{"compound": "2H-VTe2", "method": "vdW-DF2", "E_form [eV atom⁻¹]": -0.2}
{"compound": "LaLuSi2O7", "space_group": "C2, #5", "method": "HSE06 hybrid DFT", "theoretical minimum vertical band gap [eV]": 6.444}